Simulation summary

According to ωB97M-V/C-PCM//B3LYP-D4, the aqueous reaction H3PO4 + Zn(OH)(TeH)(H2O)2 → Zn(OH)(OP(O)(OH)2)(H2O)2 + TeH2 (undissociated molecules at 1 mol/L in pure water, no explicit solvent) (remark: checked against only a few measurements) has a Δ_rG(25 °C) of 21.0 kJ/mol.

At the harmonic transition-state theory on rev-vdW-DF2 level, the reaction Ir(EtCp)(CO)2* → Ir(cyclo[C(CHCH3)CHCHCHCH])(CO)2* + H* on Ir(111) precovered with 5.6 CO per nm² (1.61 nm² cell) (remark: this method missed its lab check on clean surfaces' barriers; may be too fast, as any rise to the separated fragments isn't counted) shows a log10(k_f/s⁻¹) at 200 °C of 6.8, a log10(k_f/s⁻¹) at 300 °C of 7.8 and a log10(k_f/s⁻¹) at 400 °C of 8.5.

According to CCSD(T) with measured sublimation enthalpies, the tungsten film growth reaction W(C6H6)2(g) + 6 O2(g) → W(s) + 12 CO(g) + 6 H2(g) has a ΔH_298K for the reaction of -17.99 eV.

At the HSE06 level, Ga-vacancy defect near the interface of a pseudomorphically strained Al0.5Ga0.5N epilayer on GaN(0001) (1.0 Å deep in Al0.5Ga0.5N, from interface 2 (N-polar (000-1) GaN against Al0.5Ga0.5N), 4-fold N coordinated) (remark: one site in one model; this method missed its lab check) shows an isotropic N-14 hyperfine coupling constant of the atom with the largest spin density, charge state -2 of 31.9 MHz.

According to r2SCAN, V_O with 2 added H near the a-ZrO2/a-Al2O3 interface (within non-crystalline Al2O3, 0.1 Å from interface no. 1) (remark: one site in one model; the defect moves or rebonds away from this site; a lower structure may be missing; the passivant doesn't stay bonded at the defect; its depth differs with its charge; not checked against measurements) has an E_reaction (passivation, H2 reservoir) at E_F = E_midgap of amorphous ZrO2, negative for exothermic of 0.10 eV.

At the r2SCAN+rVV10 with HSE06 band edges level, an interstitial O atom (O_i) in clausthalite (PbSe) (chemical potentials referenced to the elemental phases) (remark: a lower state may be missing; not checked against measurements) shows a defect formation enthalpy with the Fermi energy at midgap of -0.65 eV and a defect charge state q (E_F at midgap) of -2 e.

According to r2SCAN on HSE06 geometries, Y replacing Zr next to Ta replacing Zr (Y_Zr–Ta_Zr) in baddeleyite (ZrO2) (charge -1, spin 1/2, about C1 symmetry, nucleus: O with 1 Zr at 2.01 Å, 1 Ta at 2.03 Å and 1 Y at 2.29 Å, 2.03 Å from the atom with the most spin) (remark: in a test radical the isotropic part was over 25% off the all-electron value) has an isotropic hyperfine interaction with the oxygen-17 nucleus of 1.99 MHz and an anisotropic ¹⁷O hyperfine coupling constant b (A∥ = a + 2b) of -2.10 MHz.

At the DD-r2SCAN level, La on Hf's site next to N on O's site in HfO2 (Pca21) (in its lowest form at each charge) (remark: the supercell may bias an open shell's anisotropy; not checked against measurements) shows a ∂E^f/∂ε_biax, (001) plane, tensile ε > 0, q = +1, E_F = VBM of -259 meV/% and a ∂E_form/∂ε for [100] uniaxial loading with free lateral relaxation, tensile strain positive, charge +1, Fermi energy at the VBM of -119 meV/%.

According to r2SCAN on HSE06 geometries, Be on Al's site next to C on N's site in wurtzite AlN (P63mc) (charge -1, spin 1/2, about C3v symmetry, nucleus: Be with 3 N at 1.77 Å, part of the defect, 2.2 Å from the atom with the most spin) has an isotropic hyperfine coupling constant for ⁹Be of -0.43 MHz, an axial component b of the beryllium-9 hyperfine tensor (A∥ = A_iso + 2b) of -2.19 MHz, a C_Q(⁹Be) of 1.30 MHz and a Voronoi spin population of the atom of 0.087 electrons.

At the PBEsol level, the antipolar o-phase (Pbca) of ZrO2 in which N replaces 3.12% of the host anions and charge-balancing vacancies take up 1.56% of the O sublattice (coherent with the polar phase's (111) plane at -2% biaxial strain, in its own energetically preferred orientation, Zr32O61N2 simulation cell) (remark: not checked against measurements) shows a shortest lattice parameter of the pseudocubic cell of 5.005 angstrom, a b_pc (a_pc ≤ b_pc ≤ c_pc) of 5.054 angstrom and a longest pseudocubic lattice parameter of 5.206 angstrom.

At the r2SCAN level, Ti replacing Zn (Ti_Zn) in zincblende ZnTe (energetically preferred configuration in each charge state) (remark: not checked against measurements) shows a lowest principal elastic dipole moment at charge +1 and E_F = E_v (positive sign: defect expands the lattice) of 3.7 eV, a middle of the three eigenvalues of the elastic dipole P, charge state q = +1, Fermi level pinned at the VBM, P > 0 for expansion of 3.7 eV and a P_1 in the +1 charge state for E_F = E_v (elastic dipole principal values ordered P_1 ≥ P_2 ≥ P_3, positive for dilatation of the crystal) of 4.5 eV.

At the harmonic transition-state theory on rev-vdW-DF2 level, the reaction SiH4* → SiH3* + H* on Rh(111) precovered with 2.5 Me-amd per nm² (1.57 nm² cell, Me-amd: N,N'-dimethylacetamidinate) (remark: this method missed its lab check on clean surfaces' barriers; a bond is so stretched that an adsorbate may be little more than its pieces; the path may rise further; only an estimate, as no saddle converged) shows a lg(k_rev/s⁻¹) at 300 °C, site-normalised, unit coverages of -11.3.

At the r2SCAN level, an interstitial H atom next to antisite N on the B sublattice (H_i–N_B) in h-BN (defect charge 0, Cs point symmetry, lattice constants taken from experiment) shows a H-N bond distance at the defect site of 1.004 angstrom, a H···N distance from the defect H atom to the nearest acceptor it points toward of 2.013 angstrom, an average N–N bond length over 2 bonds to the defect N of 1.418 angstrom and a total spin magnetic moment of 1 Bohr magnetons.

At the r2SCAN level, a Ga dangling bond with three N back-bonds and added NH2 near the SiO2 interface on the polar faces of Al0.25Ga0.75N (in Al0.25Ga0.75N, 0.6 Å from the metal-polar Al0.25Ga0.75N(0001)/SiO2 interface (no. 1)) (remark: one site in one model; shallow levels aren't counted; a lower structure may be missing; the passivant also bonds to other atoms; its depth differs with its charge) shows a charge state with minimum formation energy at the Al0.25Ga0.75N VBM of 2 e and a q (E_F at Al0.25Ga0.75N CBM) of 0.00 e.

According to r2SCAN ΔSCF, a Ga atom (with a share of the trapped electrons; neighbours O at 1.85, 1.92 and 1.97 Å; nearest metal Zn at 2.44 Å; 1.44 Å from the defect) at an O vacancy with one H 2.4 Å away (charge -1; as H on metal; the missing O was bonded to 3 Ga; the metals nearest to the vacant site are Ga at 1.4 Å, Zn at 2.0 Å, Ga at 2.3 Å, Zn at 3.0 Å and Ga at 3.2 Å) in non-crystalline In–Ga–Zn oxide with [In]:[Ga]:[Zn] = 1:2:1 (remark: not checked against measurements; a learned potential made the glass; metals trap two of the electrons, and in HSE06 such forms are almost never as stable as charge +1; without the cell's charged background, about 0.2 eV higher per unit of positive charge) has a Ga 2p chemical shift in binding energy, referenced to the average of all Ga sites in the defect-free film of -0.57 eV.

According to r2SCAN-D4//ωB97X-D3(BJ), an intermediate in the gas-phase exchange of ligands between SnCl2 and BBr3 to give SnBrCl and BBr2Cl (singlet spin state, old bonds retained alongside the new) (remark: not checked against measurements) has an enthalpy minus the summed enthalpies of the isolated reactants, all at 298 K of -35.5 kJ/mol.

According to r2SCAN + T-matrix, P replacing O (P_O) in monoclinic Ga2O3 (threefold-coordinated O site (two tetrahedral Ga neighbors), +1 charge state, P relaxed off-site) (remark: not checked against measurements; the defect's scattering is probably a little low; a charged defect's resonance can depend on the cell's size) has a f_res,min from the phonon scattering phase shifts, sharp or broad resonance of 2.6 THz.

At the LAK on r2SCAN geometries level, an O atom (bonded to 4 Zn; 2.92 Å from the defect) at an O vacancy holding two H (charge +2; as one H on metal and a hydroxyl; the missing O was bonded to 4 Zn; nearest metals Zn at 1.9 Å, Zn at 2.0 Å, Zn at 2.2 Å, Zn at 2.4 Å and Zn at 2.7 Å) in amorphous ternary oxide containing indium and zinc in a mole ratio of 1 to 5 (remark: such values missed their lab check; a learned potential made the glass) shows a NQCC C_Q for ¹⁷O of 2.53 MHz.

According to DD-r2SCAN, Y replacing Ge next to Al replacing Ge (Y_Ge–Al_Ge) in alpha-quartz GeO2 (energetically preferred configuration in each charge state) (remark: not checked against measurements) has an algebraically smallest eigenvalue of P_ij, the elastic dipole tensor, in the 0 charge state (positive if the crystal expands) of -12.3 eV, an intermediate eigenvalue of the elastic dipole tensor in charge state 0 (positive for lattice expansion) of 7.4 eV and a largest eigenvalue of the defect force-dipole tensor at charge 0 (positive when the defect expands the lattice) of 12.3 eV.

At the RPBE on r2SCAN+rVV10 geometries level, t-PbTiO3(001) (space group P4mm) between VN(001) electrodes in short circuit (16 cation planes thick, ending in TiO2 below and PbO above, rock-salt VN strained to fit the film, abrupt single-domain model, polarized toward the top interface) (remark: the same calculation in HSE06 missed its lab check; the electrode is strained by up to 5.3%; sensitive to spin; carriers spilled into the film in r2SCAN+rVV10, so barriers and fields reflect a pinned band edge, not the interface; electrons in the film probably pin an interface's barrier) shows an electron barrier Φ_e at the interface with negative bound polarization charge of 0.04 eV, an electron Schottky barrier height with polarization pointing toward the interface of -0.12 eV, a p-type SBH (polarization away from the interface) of 1.74 eV and a hole barrier Φ_h at the interface with positive bound polarization charge of 1.89 eV.

At the RPBE on r2SCAN geometries level, Be diffusing by the vacancy mechanism in nickel silicide Ni2Si (Pnma, No. 62) (at a Ni lattice site with a paired Ni vacancy, cell axes ordered b < a < c) (remark: not checked against measurements) shows a solute–vacancy binding energy (positive = attractive) of 0.13 eV.

At the r2SCAN level, C replacing Al next to C replacing Al (C_Al–C_Al) in α-Al2O3 (R-3c, No. 167) (charge -2, Ci symmetry, local vibrational mode: the 2nd highest of 5, shared by the defect's C and C) (remark: its lab check passed, but had no case like this) shows a harmonic vibrational frequency shift on substituting ¹³C for both ¹²C atoms of the defect of -31.8 cm^-1.

At the G0W0@ωB97X-D3(BJ)//ωB97X-D3(BJ) level, gaseous MgCp(CF3) (name: (cyclopentadienyl)(trifluoromethyl)magnesium) (remark: not checked against measurements) shows a binding energy of occupied level 2 counted down from the HOMO, degenerate levels counted once of 10.6 eV, a binding energy of occupied level 3 counted down from the HOMO, degenerate levels counted once of 13.7 eV, a binding energy of occupied level 4 counted down from the HOMO, degenerate levels counted once of 14.1 eV, a binding energy of occupied level 5 counted down from the HOMO, degenerate levels counted once of 14.1 eV, a binding energy of occupied level 6 counted down from the HOMO, degenerate levels counted once of 14.3 eV and a binding energy of occupied level 7 counted down from the HOMO, degenerate levels counted once of 14.6 eV.

At the HSE06 level, S replacing O (S_O) in hafnium zirconium oxide HfZrO4 (Pc, No. 7) (at an O site coordinated by 1 Hf and 2 Zr (mean distance 2.11 Å), magnetic moment 0 μB in charge state 0 and 1 μB in charge state -1, metastable configuration in charge state 0) shows an acceptor ionization energy (0/-) of 5.29 eV and a trap depth E_c − E_t (0/-) of 0.33 eV.